{"compound": "Al(CH3)Cl/Cu(111) adsorption system", "method": "optB88-vdW//rev-vdW-DF2", "remark": "the same calculation in rev-vdW-DF2 missed its lab check", "reaction energy to form it from solid aluminum and gaseous CH4, HCl and H2 [eV]": -1.63}
{"compound": "Ni2Si", "space_group": "Pnma", "system": "jump of one host Ni atom into a neighboring Ni vacancy, 2.54 Å jump with fractional vector -0.29, -0.5, 0.15, from the 4c Ni site whose nearest neighbor is Si at 2.32 Å to the 4c Ni site whose nearest neighbor is Si at 2.29 Å", "method": "r2SCAN", "remark": "not checked against measurements", "saddle-point energy relative to the initial state [eV]": 0.98, "energy barrier for the reverse jump [eV]": 0.97}
{"compound": "monoclinic hafnium oxide", "system": "interstitial Li atom, charge state +1", "method": "PBEsol", "on-site IFC of Li (softest axis) [eV/Å²]": 1.8, "on-site IFC of Li (intermediate axis) [eV/Å²]": 6.9, "on-site IFC of Li (stiffest axis) [eV/Å²]": 13.0}
{"compound": "Si2ON2", "space_group": "Cmc21", "system": "interstitial Mg", "method": "DD-RSH-CAM", "remark": "a lower state may be missing; the carriers may be the host's own; the host's gap may be too wide; this method missed its lab check", "ε(0/2+) − E_v [eV]": 5.50, "E_c − ε(0/2+) [eV]": 2.61}
{"compound": "pristine Ru(0001) slab", "system": "band of the in-plane vibration of H bonded to three Ru (2 modes per cell) at the reacting site before the step Br* + H* → HBr (earlier: HBr dissociates at a bond to H), 1.0 nm² surface cell", "method": "rev-vdW-DF2", "remark": "such values missed their lab check in r2SCAN+rVV10", "harmonic freq. (intensity-weighted avg.) [cm-1]": 766}
{"compound": "borosilicate glass with a 4:15 molar ratio of boron to silicon (model composition Si30B8O72)", "system": "reaction B-O + H2O → B-OH + H-O of one molecule with one B-O bond, one typical 1.36 Å bond, attacked B coordination: 3 O, leaving O coordination: 1 B + 1 Si, angle at leaving O: 150°, molecule adjacent, before reaction", "method": "r2SCAN+rVV10", "remark": "the glass is a bond-switching model", "internuclear distance r between the attacked boron and the leaving oxygen [angstrom]": 1.41, "B···O separation of the attacked centre and the guest molecule's O [angstrom]": 1.70, "O–H distance (O from the molecule, H the transferred atom) [angstrom]": 0.98, "interatomic distance between the departing O and the migrating H [angstrom]": 3.31}
{"compound": "tin-doped tetragonal-phase HfO2 (P42/nmc), doping level 3.12% of cation sites", "system": "σ = 0, single SQS configuration, Hf31SnO64", "method": "LDA", "remark": "the same calculation in r2SCAN+rVV10 missed its lab check", "energy referenced to the polar Pca21 structure [meV per formula unit]": 65.7}
{"compound": "an antiparallel bilayer of PtS2 midway between AbC AcB and AbC BaC stacking", "system": "at -4% biaxial strain, sites lettered from the bottom, anions in capitals", "method": "LDA", "remark": "not checked against measurements", "total energy relative to the AbC AcB stacking [meV per unit cell]": 23.24, "d_int (distance between the layers' facing atomic planes) [angstrom]": 2.938}
{"compound": "monoclinic (P21/c) HfO2 with Y on 6.25% of the cation sites and compensating vacancies on 1.56% of the O sites, with the dopants filling adjacent cation planes in turn, normal to the polar phase's b axis", "system": "stress-free, Hf30Y2O63 cell", "method": "LDA", "remark": "not checked against measurements", "energy referenced to the polar Pca21 structure [meV per formula unit]": -41.4}
{"compound": "intermediate complex in the ligand exchange WOCl4 + AlH(CH3)2 → WH(O)Cl3 + Al(CH3)2Cl in the gas phase", "system": "singlet state, old and new bonds both present", "method": "PW6B95-D3(BJ)//ωB97X-D3(BJ) (ωB97X-V for some structures)", "remark": "not checked against measurements", "enthalpy at 298 K with respect to the infinitely separated reactants [kJ mol⁻¹]": -103.9}
{"compound": "amorphous In-Ga oxide (In:Ga = 1:2)", "system": "Ga atom (bonded to 4 O; 3.49 Å from the defect) at interstitial H (charge +1; as a hydroxyl; nearest metals Ga at 2.4 Å, Ga at 2.5 Å, In at 2.6 Å, In at 2.9 Å and In at 3.1 Å)", "method": "LAK on r2SCAN geometries", "remark": "such values missed their lab check; a learned potential made the glass", "⁷¹Ga QCC (C_Q) [MHz]": 14.3}
{"compound": "surface reaction NH3* + Cl* ⟶ NH2* + HCl* on the N/Ti-terminated TiN(100) slab", "method": "r2SCAN+rVV10//rev-vdW-DF2", "remark": "the same calculation in rev-vdW-DF2 missed its lab check; freeing the products takes more than this barrier; a lower minimum lies just before the saddle; no saddle, and the path may rise further; a reactant or product has no intact minimum", "barrier along the proposed path, relative to the separately adsorbed reactants [eV]": 2.08}
{"compound": "gaseous BCl(NH2)", "system": "name: amidochloroboron", "method": "ωB97X-D3(BJ)", "r(B-Cl) [angstrom]": 1.752, "r(B-N) [angstrom]": 1.382, "Cl–B–N angle [degrees]": 124}
{"compound": "antiparallel bilayer SnSe2 sliding from AbC AcB to AbC BaC stacking", "system": "strain: +4% biaxial, stacking order: bottom → top, anions: uppercase", "method": "LDA", "remark": "not checked against measurements", "2D elastic stiffness constant C11 of the monolayer [N/m]": 47.8, "2D elastic stiffness constant C12 of the monolayer [N/m]": 9.5}
{"compound": "S in place of one Si atom 1.4 Å below the Si-terminated NiSi2(111) surface", "method": "BEEF-vdW on rescaled rev-vdW-DF2 geometries", "remark": "the same calculation in rev-vdW-DF2 missed its lab check on pure metals; metastable, as the impurity lies lower away from the site", "S-for-Si substitutional energy with μ(S) = E(H2S, gas) − E(H2, gas) and μ(Si) = E(solid Si) per atom [eV]": 1.47, "energy change on moving the impurity to this site from an equivalent site 4.6 Å below the surface [eV]": 0.16}
{"compound": "diamond cubic Si", "space_group": "Fd-3m", "system": "interstitial C next to interstitial N, in its lowest form at each charge", "method": "r2SCAN", "lowest eigenvalue of the elastic dipole tensor in charge state 0 (positive for lattice expansion) [eV]": -0.5, "middle principal value of the elastic dipole tensor P_ij at q = 0 (positive = expands the crystal) [eV]": 6.2, "maximum eigenvalue of the elastic dipole tensor P_ij for q = 0 (positive = expansive) [eV]": 24.6}
{"compound": "α-germanium selenide", "space_group": "Pnma", "system": "Y-for-Ge substitution, μ_i = μ_i(pure element) for every species", "method": "r2SCAN+rVV10 with HSE06 band edges", "remark": "not converged with the cell's size; not checked against measurements", "formation energy for E_F in the middle of the band gap [eV]": -3.74, "thermodynamically stable charge state at E_F = E_VBM + E_g/2 [e]": 1}
{"compound": "[Sn(C6H5O7)(H2O)]⁻(aq)", "system": "distorted seesaw, singlet, ligand bound by 1 alcohol O and 2 carboxyl O, protonated at carboxyl O; ligand, in any protonation state: citrate", "method": "ωB97M-V/SMD//B3LYP-D4 with no outer waters", "IAO charge on Sn [e]": 1.12, "intrinsic atomic orbital charge on the citrate ligand [e]": -2.19, "net charge of the inner-sphere water molecule in the intrinsic atomic orbital basis [e]": 0.07, "partial charge on the most positive H atom from intrinsic atomic orbital analysis [e]": 0.417}
{"compound": "gas-phase reaction between MoCl5 and CH3 yielding MoCl4 and CH3Cl by abstraction", "method": "r2SCAN-D4//ωB97X-D3(BJ)", "remark": "the same calculation in ωB97M-V missed its lab check on activation energies", "ΔH‡(298 K) relative to separated reactants on the triplet surface [kJ mol⁻¹]": 4.0}
{"compound": "InGaZnO4 (R3m) with Ta on 25% of the Ga sites (3.1×10²¹ cm⁻³)", "system": "crystal with Ga and Zn in separate layers, periodic array of neutral dopants, at the undoped r2SCAN lattice, no spin-orbit coupling", "method": "r2SCAN", "remark": "not checked against measurements; dopant states pin the Fermi level, so the carrier count is an estimate", "mean energy of the second-lowest majority-spin Ta d level in the conduction band (above the valence band edge) [eV]": 4.53, "bottom of the second-lowest majority-spin Ta d level in the conduction band (above the valence band edge) [eV]": 4.12, "top of the second-lowest majority-spin Ta d level in the conduction band (above the valence band edge) [eV]": 5.06, "filling of the second-lowest majority-spin Ta d level in the conduction band [%]": 2, "share on Ta of the second-lowest majority-spin Ta d level in the conduction band [%]": 61}
{"compound": "clean (110) surface of tungsten", "system": "full inhibitor layer of imidazole (bound by imidazole → C3H3N2* + ½ H2), inhibitor coverage 6.1 nm⁻² (molecules), 1.48 nm² cell", "method": "r2SCAN+rVV10", "mean C-W bond length to the surface [angstrom]": 2.29, "mean N-W bond length to the surface [angstrom]": 2.24, "average total Bader charge of the largest chemisorbed fragment of a molecule [e]": -0.74, "change in surface dipole moment per simulation cell from the uninhibited surface (positive when its positive end faces outward) [e Å]": 2.59}
{"compound": "tetragonal (P42/nmc) HfO2 with In on 6.25% of the cation sites and compensating vacancies on 1.56% of the O sites", "system": "stress-free, one quasi-random Hf30In2O63 cell", "method": "r2SCAN+rVV10", "remark": "the tetragonal cell is distorted, and is tetragonal only on average", "average Z*_Born(In) [e]": 3.53, "average Z*_Born(Hf) [e]": 5.20, "average Z*_Born(O) [e]": -2.59}
{"compound": "Ge-terminated Si(001)-(2×1), clean apart from the reaction site, with Ge as the top atomic layer", "system": "reaction GeH2* → GeH* + H* (decomposition of an adsorbed fragment; the group's H moves to a surface Ge atom that is two bonds from its site) bridging the two atoms of one dimer (Ge and Ge), 2.36 nm² supercell", "method": "RPBE//r2SCAN+rVV10", "remark": "not checked against measurements; a state with two lone dangling bonds may have a lower, spin-polarized form", "energy change of the reaction [eV]": 0.00}
{"compound": "thermal ALD of Ir on Ir(111) from Ir(CH2CHCHCH2)Cp, then CH3CH2I, then H2", "system": "doses: 10 Pa for 2 s then 100 Pa for 10 s then 100 Pa for 10 s, with 5 s purges", "method": "a mean-field microkinetic model on r2SCAN+rVV10//rev-vdW-DF2 (worse than guessing on published processes)", "remark": "this model missed its lab check; the model has no sink for the precursor's carbon, so any that stays limits growth; no sign that the precursor is stable", "highest temperature of the ALD window, scanned from 50 to 400 °C [°C]": 400}
{"compound": "diamond-cubic germanium", "system": "F–C defect pair (F_i–C_Ge), at the measured lattice, charge -1, atom: F with 4 Ge at 2.11 to 2.58 Å and 1 C at 2.67 Å, part of the defect", "method": "PBEsol ΔSCF on r2SCAN geometries", "remark": "such values missed their lab check, which had only other elements; one k-point can split like atoms by about 0.3 eV", "F 1s core-level binding energy shift relative to interstitial F in charge state -1 [eV]": 0.77}
{"compound": "layer of adsorbed N(CH3)2 on the Si-terminated IrSi(011) slab (axes labelled so that b < a < c)", "system": "supercell area of 1.57 nm²", "method": "RPBE//rev-vdW-DF2", "remark": "not checked against measurements; a forced packing, past saturation", "adsorbate formation energy, averaged over all adsorbates at 5.7/nm², with respect to CH4(g), NH3(g) and H2(g) [eV]": 2.71}
{"compound": "InP (F-43m) with S on 3.12% of the P sites (6.1×10²⁰ cm⁻³)", "system": "periodic array of neutral dopants, at the undoped r2SCAN+rVV10 lattice, no spin-orbit coupling", "method": "LAK on r2SCAN geometries", "remark": "the same calculation in HSE06 missed its lab check", "rigid-band blue shift of the absorption edge of the undoped host at the same electron density [eV]": 0.891, "optical effective mass for the same electron doping modeled by a rigid Fermi-level shift in the undoped host [mₑ]": 0.293, "rigid-band unscreened plasma energy of the pristine host at equal electron density [eV]": 1.70}
{"compound": "AlN (wurtzite), Mg content 16.7% and Si content 16.7% of cation sites", "system": "film orientation (0001), -2% biaxial strain, single quasi-random Al32Mg8Si8N48 supercell, mono-domain", "method": "r2SCAN", "remark": "the same calculation in r2SCAN+rVV10 missed its lab check", "d33,eff of a clamped film along the film normal [pm/V]": 2.61}
{"compound": "amorphous SiO2 surface bearing 4.1 OH groups per nm²", "system": "reaction O-H* + SiH3(NiPr2) → O-SiH3* + HNiPr2 (SiH3(NiPr2) = (diisopropylamino)silane), surface cell area 1.45 nm²", "method": "r2SCAN+rVV10", "remark": "not checked against measurements; one patch of a glass that a learned potential made; the reference surface relaxed to a lower form; the slab has a lower form", "reaction energy before product desorption, relative to the separated reactants [eV]": -1.14, "net reaction energy with reactants and products at infinite separation [eV]": -0.70, "desorption energy of the gaseous by-product [eV]": 0.43}
{"compound": "InGaZnO4 (amorphous, low density, 4.75 g/cm³)", "system": "O atom (bonded to 2 In and 1 Ga; 2.99 Å from the defect) at interstitial H (charge -1; as a hydroxyl; nearest metals Ga at 2.3 Å, In at 2.6 Å, Zn at 3.0 Å, Ga at 3.1 Å and In at 3.1 Å)", "method": "HSE06 on r2SCAN geometries", "remark": "such values missed their lab check; a learned potential made the glass; metals trap two of the electrons, and in HSE06 such forms are almost never as stable as charge +1", "electric quadrupole coupling constant C_Q of the O-17 nucleus [MHz]": 5.46}
{"compound": "gadolinium-doped wurtzite AlN (8.33% of cation sites)", "system": "film orientation (0001), +1% biaxial strain, single quasi-random Al44Gd4N48 supercell, mono-domain", "method": "r2SCAN+rVV10", "remark": "this method missed its lab check", "d33,eff of a clamped film along the film normal [pm/V]": 5.81}
{"compound": "IrAl", "space_group": "Pm-3m", "method": "r2SCAN", "remark": "not checked against measurements", "area-normalized bulk ballistic conductance G_bal/A along [001] at room temperature [×10¹⁵ S/m²]": 0.322}